Calculated properties

## silicon carbodiimide nitride (space group Aea2), Gd-for-C substitution
HSE06 results
nearest-neighbor Gd-N distance (charge state 0): 2.02 Å
magnitude of the Gd displacement from its lattice site for defect charge 0: 1.77 Å
nearest-neighbor Gd-N distance (charge state -1): 2.02 Å
magnitude of the Gd displacement from its lattice site for defect charge -1: 1.84 Å